Simulation summary

| compound | symmetry | theory | volume [Å³/atom] |
|---|---|---|---|
| HgZnMg4As4 | P3m1, no. 156 | TPSS | 21.1 |